According to PET-MAD-S 1.6 (machine-learned potential), IrPd$_{3}$ in No. 139 has a volume of 14.6 Å³/atom.